* Ba₂CdSe₂F₂ (P4̄m2, No. 115): mBJ electron band mass 0.43 m_0
* Cr₂WCo₅ (Cmmm, No. 65): HSE06 (remark: doubtful: the cell isn't fully relaxed) calculated electronic band gap 0.00 eV
* ordered CsZnSb₀.₅P₀.₅ (P6̄m2, No. 187), P-6m2 order with 50% unlike pairs: PET-OMAD-S (machine-learned potential) formation energy per atom -0.37 eV/atom
* GeO (Cmce): rev-vdW-DF2 mass density 4.888 g cm⁻³, average nearest-neighbor distance 1.955 Å, lattice constant a 4.497 Å, unit-cell parameter b 4.779 Å, c 11.21 Å, average distance from the Ge site to its 4 nearest neighbors 2.166 Å
* Zr₄C₂PO (R3̄m, No. 166): SevenNet-l3i5 (machine-learned potential) C44 71.03 GPa, Voigt-Reuss-Hill Poisson ratio ν_VRH 0.336, longitudinal wave speed c_L in a polycrystal 6.805 km s⁻¹, aggregate shear-wave velocity V_S 3.383 km s⁻¹, elastic-constant Debye temperature T_D 464.3 K
* MgLa2CoCu (P4/mmm): MACE-MPA-0 (machine-learned potential) VRH shear modulus G 14.06 GPa, Young's modulus (Voigt–Reuss–Hill average) 37.60 GPa, C11 60.41 GPa, C12 32.95 GPa, C13 19.27 GPa, C33 83.00 GPa
* PtCu₂Al₃ (P3̄m1, No. 164): LDA+SOC electronic DOS in a window of about ±0.2 eV centered on the Fermi energy 0.245 states/eV per atom
* ThCr2Si2-type NpCo₂Si₂: HSE06 (remark: not the ground state) magnetic moment 0.71 Bohr magnetons per atom
* VFe₃ (Pm3̄m, No. 221): MS-B86bl (remark: doubtful) formation energy per atom -0.05 eV/atom
* EuCa₆ (R3̄, No. 148), -1.2% biaxial strain in the (0001) plane: r2SCAN magnetic moment 1.09 Bohr magnetons per atom
* Ta₃Ni₄Cu (Pmmm, No. 47): PBEsol electronic DOS in a window of about ±0.2 eV centered on the Fermi energy 0.863 states/eV per atom
* ordered Ta₀.₇₅Nb₀.₂₅C (Fmm2, No. 42): r²SCAN+rVV10 (remark: doubtful: it includes the strain energy of another functional's geometry) formation energy per atom -0.29 eV/atom
* Fe3CoPd2Ni6 (P4mm), +0.5% biaxial strain in the (110) plane: HSEsol calculated electronic band gap 0.00 eV
* Ta₄Ru (I4/m, No. 87): PET-OMat-S (machine-learned potential) wavenumber of the lowest-lying optical phonon at the Brillouin zone centre (negative if imaginary) 127.5 cm^-1
* Nb3Si2 (P4/mbm), -3% biaxial strain in the (110) plane, other dimensions held: r2SCAN electronic DOS in a window of about ±0.2 eV centered on the Fermi energy 0.630 states/eV per atom, E_strain 47.17 meV/atom, mean in-plane stress σ_∥ (positive = tensile) -16.60 GPa
* La₄InSnGe₄ (P4/m, No. 83): PET-OMat-S (machine-learned potential) wavenumber of the lowest-lying optical phonon at the Brillouin zone centre (negative if imaginary) 50.29 cm^-1
* ZrCo₃ (Pm3̄m, No. 221), on the lattice of ZrIr3: PBEsol electronic DOS in a window of about ±0.2 eV centered on the Fermi energy 1.379 states/eV per atom, ⟨v_F⟩ 2.066 10⁵ m/s, spin polarization near the Fermi level -92.14 %, VRH shear modulus G 37.54 GPa, Young's modulus (Voigt–Reuss–Hill average) 95.70 GPa, C11 102.4 GPa
* V₂Ni₁₂Si₇ (P3̄, No. 147), on the lattice of Hf2Ni12Si7: HSE06 calculated electronic band gap 0.00 eV
* GeTe₅ (Cmcm, No. 63): rVV10 formation energy per atom 0.16 eV/atom
* ordered SnCd₁.₅Hg₁.₅SeTe₃ (P1, No. 1): MACE-MPA-0 (machine-learned potential) average volume per atom 34.5 Å³ per atom
* ordered Cs₂CaCl₂I₀.₅Br₁.₅ (Amm2, No. 38): r2SCAN calculated E_g^dir 5.074 eV
* LiNbOsSn (F4̄3m, No. 216): r²SCANh average volume per atom 15.7 Å³ per atom
* CaSb₂O₄ (I4/mmm, No. 139): LDA (remark: doubtful: it includes the strain energy of another functional's geometry) formation energy per atom -1.92 eV/atom
* CdGeO₃ (R3̄c, No. 167), at 20 GPa: PBEsol hole effective mass (harmonic mean over directions) 1.842 m_0